Simulation summary

With r2SCAN meta-GGA, we obtain for Co<sub>2</sub>Ir<sub>3</sub>NiW<sub>2</sub> [No. 6] (remark: doubtful: the cells may be in different spin or electronic states, so their differences needn't come from the stated change) an energy of formation of -0.12 eV per atom.
Calculations on ThSrBr<sub>6</sub> [No. 51] with r²SCAN+D3(BJ) yield an energy of formation of -2.34 eV per atom.
With r²SCAN+rVV10, we obtain for GaSnInF<sub>6</sub> [No. 143] (remark: doubtful) an energy of formation of -2.49 eV per atom.
With GGA-PBEsol, we obtain for CuRuNb [No. 107] an energy of formation of -0.08 eV per atom.
Calculations on In<sub>2</sub>AuBaGe [No. 107] with optB88-vdW (remark: doubtful: it includes the strain energy of another functional's geometry) yield an energy of formation of -0.52 eV per atom.
Calculations on Mo<sub>2</sub>TaS<sub>6</sub> [No. 8] with GGA-PBEsol (remark: doubtful: it includes the strain energy of another functional's geometry) yield an energy of formation of -1.03 eV per atom.
With GGA-PBEsol, we obtain for Ni<sub>3</sub>RhSi<sub>2</sub> [No. 26] an energy of formation of -0.70 eV per atom.
With DFT-LDA, we obtain for IrCr<sub>3</sub>Hf<sub>2</sub> [No. 194] an energy of formation of -0.38 eV per atom.
Calculations on CoIrHfSc [No. 216] with GGA-PBEsol yield an energy of formation of -0.70 eV per atom.
Calculations on Ni<sub>5</sub>Co<sub>6</sub> [No. 2] with MACE-MPA-0 (machine-learned potential) yield an energy of formation of 0.00 eV per atom.
Calculations on GaHg<sub>2</sub>AgS<sub>2</sub>Se<sub>2</sub> [No. 8] with SevenNet-0 (machine-learned potential) yield an energy of formation of -0.29 eV per atom.
With r2SCAN meta-GGA, we obtain for RbMoTeO6 [P312] an energy of formation of -1.73 eV per atom.
Calculations on Zr2Cu3Ga [Fmmm] with r2SCAN meta-GGA yield an energy of formation of -0.29 eV per atom.
Calculations on Ga<sub>5</sub>InSb<sub>3</sub>As<sub>3</sub> [No. 25] with GGA-PBEsol yield an energy of formation of -0.17 eV per atom.
With GGA-PBEsol, we obtain for cubic trivanadium silicide an energy of formation of -0.52 eV per atom. In experiments on it, the formation enthalpy is -36 kcal/mol, or -0.39 eV/atom (298 K).
With GGA-PBEsol, we obtain for Co4Pt5Cu [P4/mmm] an energy of formation of -0.09 eV per atom.
Calculations on HfGaAl [P4/nmm] with GGA-PBEsol yield an energy of formation of -0.41 eV per atom.
With HSE06 hybrid DFT, we obtain for Ba2ZnSi2O7 [C2/c] an energy of formation of -2.87 eV per atom.
With GAM, we obtain for Pt<sub>4</sub>Ni<sub>3</sub>CoFe<sub>4</sub> [No. 44] (remark: doubtful: it includes the strain energy of another functional's geometry) an energy of formation of -0.15 eV per atom.
With HSE06 hybrid DFT, we obtain for Ni<sub>5</sub>Pt<sub>6</sub>Mn [No. 10] (remark: doubtful: it includes the strain energy of another functional's geometry) an energy of formation of -0.40 eV per atom.
Calculations on Bi<sub>4</sub>Pt<sub>2</sub>Ni<sub>2</sub>Ti<sub>3</sub> [No. 5] with r2SCAN meta-GGA yield an energy of formation of -0.45 eV per atom.
With MACE-MPA-0 (machine-learned potential), we obtain for MnPd5Ni6 [Pmm2] an energy of formation of 0.04 eV per atom.
With PET-OMAD-S (machine-learned potential), we obtain for Hf6HgPb2 [P-62m] (remark: doubtful: it relaxed to a cell whose proportions differ from the given one's by over 8%) an energy of formation of -0.07 eV per atom.
With r²SCAN+D3(BJ), we obtain for a 2D sheet of ZrS<sub>2</sub>Br<sub>2</sub> [No. 2] (1 ML) an energy of formation of -1.48 eV per atom.
Calculations on PbZr<sub>2</sub>O<sub>2</sub> [No. 139] with MACE-MPA-0 (machine-learned potential) yield an energy of formation of -2.12 eV per atom.
With SevenNet-0 (machine-learned potential), we obtain for Al<sub>5</sub>In [No. 123] an energy of formation of 0.06 eV per atom.
Calculations on titanium(IV) sulfide (TiS<sub>2</sub>) [No. 186] with MACE-MPA-0 (machine-learned potential) (remark: doubtful: it includes the strain energy of another functional's geometry) yield an energy of formation of -1.27 eV per atom. Measurements on TiS2 (P-3m1) find a formation enthalpy of -407.1 kJ/mol (298 K).
With GGA-PBEsol, we obtain for CrNb<sub>2</sub>Ta<sub>2</sub>N<sub>5</sub> [No. 107] (remark: not the ground state) an energy of formation of -1.01 eV per atom.
Calculations on Al<sub>3</sub>Cu<sub>2</sub>Rh [No. 164] with HSE06 hybrid DFT (remark: doubtful: it includes the strain energy of another functional's geometry) yield an energy of formation of -0.62 eV per atom.
Calculations on Na2LiRhH6 [Fm-3m] with HSE06 hybrid DFT yield an energy of formation of -0.45 eV per atom.
Calculations on Mn<sub>2</sub>Pt<sub>3</sub>Ni<sub>3</sub>La<sub>4</sub>Si<sub>8</sub> [No. 5] with GGA-PBEsol yield an energy of formation of -0.90 eV per atom.
With r2SCAN meta-GGA, we obtain for Bi<sub>2</sub>La<sub>3</sub>Te [No. 164] an energy of formation of -1.51 eV per atom.